[G₀W₀@r2SCAN (with r2SCAN's spin-orbit coupling added)] Mo2VLa2TlO12 (space group P-1): calculated spin-orbit-corrected G0W0 minimum direct gap = 4.61 eV, calculated energy of the minimum direct gap above Eg in G₀W₀ with SO coupling = 0.06 eV
[r²SCAN] Y3InC2 (space group Pmmn): ΔEf = -0.44 eV/atom
[Boltzmann equation in PET-OMat, on a structure that the potential relaxed and DFT didn't] magnesium nickel oxide Mg6Ni5O12 (space group P3121), temperature: 300: off-diagonal fraction κOD/κL at 300 K (phonon Boltzmann transport, MLFF) = 21.33 %, four-phonon scattering rate normalized to the total rate for heat-carrying phonons at 300 K (BTE with MLP force constants) = 6.6 %, phonon mean free path at which the normalized cumulative κL reaches 0.5 (BTE with an MLFF, T = 300 K) = 33.0 nm, a-axis lattice thermal conductivity at 300 K (BTE, machine-learned potential) = 5.41 W/(m·K), MLIP-BTE κl ∥ b at 300 K = 5.41 W/(m·K), lattice thermal conductivity along the c axis at 300 K (BTE, MLIP) = 4.75 W/(m·K)
[r²SCAN] iron silicide Fe7Si6 (space group R-3): shear elastic modulus = 153 GPa, E-modulus = 387 GPa
[r2SCAN+U] MoO3 (molybdic anhydride) (space group Pmc21): shear elastic modulus = 42 GPa, E-modulus = 88 GPa
[Boltzmann equation in r2SCAN+rVV10] half-Heusler SnIrTa, temperature: 300: average lattice thermal conductivity at 300 K (r2SCAN+rVV10) = 22.9 W/(m·K), smallest principal value of the lattice thermal conductivity tensor at 300 K from the Boltzmann transport equation with r²SCAN = 22.89 W/(m·K), max/min LTC anisotropy at 300 K (DFT-r2SCAN + BTE) = 1.00, ⟨Γ/ω⟩ (phonon BTE, r2SCAN, 300 K) = 0.30 %, off-diagonal share of the lattice thermal conductivity at 300 K from r2SCAN Boltzmann transport = 0.00 %
[the Boltzmann equation for a metal (r2SCAN, scaled by Ziman's formula, with PBEsol's spin-orbit correction)] Sn2SbAs (space group R-3m), spin-orbit: if heavy: phonon-limited resistivity at 77 K from the Ziman formula (r2SCAN, including any spin-orbit correction) = 2.29 uOhm cm
[r2SCANh] Sn5AlIr4ZrSc4Li5 (space group I-4): calculated band-gap energy (incl. SOC) = 1.05 eV, ρ = 8.27 g/cc, decomposition energy ΔEd (compound minus competing phases) = 37 meV/atom